First-principles data

[ωB97X-D3(BJ)] gaseous HfCpF3⁺, doublet, cation of: (cyclopentadienyl)trifluorohafnium: maximum bond angle θ(F-Hf-F) = 113 °